Simulation summary

Calculations on RuNbC in P3m1, no. 156 with GGA-PBEsol (remark: doubtful) yield an ab-plane electron-phonon resistivity at 300 K of 71.28 micro-ohm cm, a c-axis resistivity due to electron-phonon scattering at 300 K of 45.52 micro-ohm cm, a dimensionless electron–phonon coupling λ_el-ph of 1.418 and an electron MFP at 300 K of 1.418 nm.

With GGA-PBEsol, we obtain for AlAg2 in P-62m, no. 189 an ab-plane electron-phonon resistivity at 300 K of 5.557 micro-ohm cm, a c-axis resistivity due to electron-phonon scattering at 300 K of 10.03 micro-ohm cm, a dimensionless electron–phonon coupling λ_el-ph of 0.256 and an electron MFP at 300 K of 20.47 nm. When AlAg2 (P63/mmc) is measured, the resistivity is 29.7 μΩ cm (298 K).

Calculations on AuLa3N3 in P4/mmm, no. 123 with r²SCAN yield an ab-plane electron-phonon resistivity at 300 K of 20.17 micro-ohm cm, a c-axis resistivity due to electron-phonon scattering at 300 K of 60.58 micro-ohm cm, a dimensionless electron–phonon coupling λ_el-ph of 0.209 and an electron MFP at 300 K of 11.10 nm.

Calculations on In3MgSr in I-4m2, no. 119 with GGA-PBEsol yield an ab-plane electron-phonon resistivity at 300 K of 16.95 micro-ohm cm, a c-axis resistivity due to electron-phonon scattering at 300 K of 34.68 micro-ohm cm, a dimensionless electron–phonon coupling λ_el-ph of 0.315 and an electron MFP at 300 K of 12.52 nm.

With r²SCAN, we obtain for Cu4PtCa in P-6m2, no. 187 an ab-plane electron-phonon resistivity at 300 K of 9.400 micro-ohm cm, a c-axis resistivity due to electron-phonon scattering at 300 K of 7.336 micro-ohm cm, a dimensionless electron–phonon coupling λ_el-ph of 0.189 and an electron MFP at 300 K of 18.27 nm.

With r²SCAN, we obtain for ZrHfCTe in P63mc, no. 186 an ab-plane electron-phonon resistivity at 300 K of 15.21 micro-ohm cm, a c-axis resistivity due to electron-phonon scattering at 300 K of 21.95 micro-ohm cm, a dimensionless electron–phonon coupling λ_el-ph of 0.176 and an electron MFP at 300 K of 17.62 nm.

With r²SCAN, we obtain for Mo4W3Ta2 in P-3m1, no. 164 an ab-plane electron-phonon resistivity at 300 K of 6.272 micro-ohm cm, a c-axis resistivity due to electron-phonon scattering at 300 K of 7.705 micro-ohm cm, a dimensionless electron–phonon coupling λ_el-ph of 0.225 and an electron MFP at 300 K of 18.43 nm.

With r²SCAN, we obtain for TiSiSb in P4/nmm, no. 129 an ab-plane electron-phonon resistivity at 300 K of 18.67 micro-ohm cm, a c-axis resistivity due to electron-phonon scattering at 300 K of 56.49 micro-ohm cm, a dimensionless electron–phonon coupling λ_el-ph of 0.339 and an electron MFP at 300 K of 7.323 nm.

Calculations on Ti2Ge in I4/mmm, no. 139 with GGA-PBEsol yield an ab-plane electron-phonon resistivity at 300 K of 60.57 micro-ohm cm, a c-axis resistivity due to electron-phonon scattering at 300 K of 30.84 micro-ohm cm, a dimensionless electron–phonon coupling λ_el-ph of 0.248 and an electron MFP at 300 K of 6.360 nm.

Calculations on Al2Ga2La in I4/mmm, no. 139 with GGA-PBEsol yield an ab-plane electron-phonon resistivity at 300 K of 21.26 micro-ohm cm, a c-axis resistivity due to electron-phonon scattering at 300 K of 13.54 micro-ohm cm, a dimensionless electron–phonon coupling λ_el-ph of 0.429 and an electron MFP at 300 K of 7.661 nm.

Calculations on Nb5MoN6 in P-62m, no. 189 with r²SCAN yield an ab-plane electron-phonon resistivity at 300 K of 14.73 micro-ohm cm, a c-axis resistivity due to electron-phonon scattering at 300 K of 26.50 micro-ohm cm, a dimensionless electron–phonon coupling λ_el-ph of 0.172 and an electron MFP at 300 K of 16.56 nm.

Calculations on Hf2TaCN2 in I4/mmm with GGA-PBEsol yield an ab-plane electron-phonon resistivity at 300 K of 11.69 micro-ohm cm, a c-axis resistivity due to electron-phonon scattering at 300 K of 35.96 micro-ohm cm, a dimensionless electron–phonon coupling λ_el-ph of 0.606 and an electron MFP at 300 K of 5.986 nm.